Simulation summary

compound & case & method & remark & result \\
\hline
thermal ALD of ZrAl3 on Al-terminated D023-ZrAl3(110) from Zr(N(CH3)2)3Cp, then Al(CH3)3 & doses: 10 Pa for 2 s then 100 Pa for 10 s, with 5 s purges & a mean-field microkinetic model on r²SCAN+rVV10//rev-vdW-DF2 (worse than guessing on published processes) & this model missed its lab check; the model has no sink for the precursor's carbon, so any that stays limits growth; the cycles deposit an excess of the co-reactant's metal, with solid C favoured; the co-reactant alone keeps depositing its own metal & net growth per cycle (GPC) of Al at 400 °C 72 atoms/nm²; net growth per cycle (GPC) of Zr at 400 °C 0.00 atoms/nm² \\
thermal ALD of CuAl2 on Al-terminated θ-CuAl2(001) from Cu(hfac)(cod), then Al(N(CH3)2)3, then H2 & doses: 10 Pa for 2 s then 100 Pa for 10 s then 100 Pa for 10 s, with 5 s purges, cod: 1,5-cyclooctadiene, hfac: hexafluoroacetylacetonate & a mean-field microkinetic model on r²SCAN+rVV10//rev-vdW-DF2 (worse than guessing on published processes) & this model missed its lab check; the precursor already loosens a ligand as it lands; the model has no sink for the precursor's carbon, so any that stays limits growth; saturation is unsure, as dense layers rebuild the surface; no growth of CuAl2, with solid C favoured; that may be false, as this functional puts deposition too far uphill; the co-reactant alone keeps depositing its own metal & net growth per cycle (GPC) of Al at 200 °C 0.00 atoms/nm²; net growth per cycle (GPC) of Cu at 200 °C 0.00 atoms/nm² \\